DFT results

crystal & case & theory & remark & C_Q (e²qQ/h) of ²H [MHz] & EFG asymmetry parameter η \\
\hline
amorphous InGaZnO4 (cooled at 3 K/ps) & H atom (neighbours Zn at 1.79 Å (which has 4 O), In at 1.86 Å (5 O); nearest O at 2.46 and 2.53 Å) at interstitial H (charge -1; as H on metal; nearest metals Zn at 1.8 Å, In at 1.9 Å, Zn at 2.5 Å, In at 3.4 Å and Zn at 3.5 Å) & HSE06 on r2SCAN geometries & such values missed their lab check, which had only other elements; a learned potential made the glass; usually not the lowest form at this charge; includes a lasting rearrangement of the glass; the sign means little, as η is near 1 & 0.037 & 0.95 \\